Simulation summary

PET-MAD-S 1.6+D3(BJ) (machine-learned potential) run on Ga₄Se₃S [P6̄m2, no. 187] finished: bulk modulus K = 36 GPa
MACE-MPA-0 (machine-learned potential) run on Cr₂NbN₃ [Immm, no. 71] finished: bulk modulus K = 229 GPa